Computed values

With RPBE//r2SCAN+rVV10, we obtain for the etch step (*O)SiF3 + MeOH(g) → *OH + SiF3(OCH3)(g) (MeOH breaking the last Si-O back bond; once the site has reacted with 2 HF) on amorphous SiO2 slab terminated with OH at an areal density of 4.1 nm⁻² (at the Si that starts bonded to F at 1.56, F at 1.57, F at 1.57 and O at 1.60 Å, whose 1.60 Å bond breaks, 1.45 nm² cell) (remark: not checked against measurements; a better way to the gas may need less; one patch of a glass that a learned potential made; one site of one small amorphous model; the surface is metastable, as it has a lower form) a desorption energy E_des of the volatile product of 0.10 eV.